methylated amorphous SiO2 with 2.8 Si-CH3/nm² and 1.4 OH/nm² (model of SiOCH), inhibitor layer of pivalic acid (bound by tBuCOOH + OH* → C5H9O2* + H2O), in-plane cell area 1.45 nm² | HSE06-D3(BJ)//r²SCAN+rVV10 (remark: r2SCAN+rVV10 missed its lab check on layers' densities and losses; another form might fill its gaps; one patch of a glass that a learned potential made; the slab may have a lower form; this layer may not form) | saturation coverage, until sites run out or further molecules gain over 0.6 eV less than the first: 0.7 molecules per nm²